* CsRbTlBi in Imm2: r²SCAN+rVV10 reflection dip wavelength λ_dip 630 nm, reflectance R(λ_dip) 27 %
* Al6Mg2Y in P6/mmm: DFT (r2SCAN) Y 4d orbital occupancy per atom 2.5, centroid of the occupied Y 4d PDOS (EF = 0) -2.21 eV, Al 3p orbital occupancy per atom 2.4, centroid of the occupied Al 3p PDOS (EF = 0) -3.24 eV
* Ti3Ge2 in P4/mbm: DFT (r2SCAN) magnetic moment per atom 0.00 μB per atom
* ZnIr2LaCa in Imm2: DFT (r2SCAN) La 5d orbital occupancy per atom 2.4, centroid of the occupied La 5d PDOS (EF = 0) -2.81 eV, La 4f orbital occupancy per atom 0.2, centroid of the occupied La 4f PDOS (EF = 0) -1.93 eV, Ir 5d orbital occupancy per atom 8.3, centroid of the occupied Ir 5d PDOS (EF = 0) -2.33 eV